Calculated properties

## Pb₂SnTiO₆ (P4mm, No. 99)
PBE results
remark: without LO-TO splitting
ω_max(Γ): 723 cm⁻¹

## RuCo (R-3m, No. 166), shear strain of +5.4% between the [11-20] and [1-100] directions
r²SCAN results
remark: not the ground state
mean density of states in a window of roughly ±0.2 eV centred on EF: 1.239 states/eV per atom
avg. Fermi velocity vF: 4.123 10⁵ m/s
spin polarization near EF: -9.06 %
highest spin moment of any atom: 1.865 μ_B

## ordered InSe₀.₅S₀.₅ (P2/m, No. 10)
MACE-MPA-0+D3(BJ) (machine-learned potential) results
V/N: 24.6 Å^3/atom

## Ba2HgCoO4 (P4/mmm)
PET-OMat-S (machine-learned potential) results
remark: without LO-TO splitting
ω_max(Γ): 584 cm⁻¹

## Ga₃Al₂NP₄ (R3m, No. 160)
r²SCAN results
remark: doubtful: it includes the strain energy of another functional's geometry
formation energy per atom: -0.52 eV per atom

## TiTaVSi₆ (P2, No. 3), +3% strain along the [010] axis, no transverse cell relaxation
revTPSS results
theoretical band gap: 0.00 eV

## BiPTa₂O₄S₄, 2D sheet
PBEsol results
directional harmonic mean hole mass ⟨1/mh*⟩⁻¹: 2.591 m₀

## CuPt-ordered Al₀.₅Ga₀.₅As (R3m, No. 160)
PW91 results
remark: doubtful: it includes the strain energy of another functional's geometry
ΔE vs. P-4m2 order: -0.834 meV atom⁻¹

## Sc₂InAl₃N₆ (Cm, No. 8)
PBEsol results
theoretical Eg^dir: 1.949 eV

## Zr₂InB (P6₃/mmc, No. 194)
MACE-MPA-0 (machine-learned potential) results
lowest Γ-point phonon frequency excluding acoustic modes (imaginary reported as negative): 51.20 cm⁻¹

## Hf₂N₂O (C2/m, No. 12)
WC results
remark: doubtful: it includes the strain energy of another functional's geometry
formation energy per atom: -2.49 eV per atom

## Ti2N2O (Cmc21)
PW91 results
electron effective mass: 0.94 m₀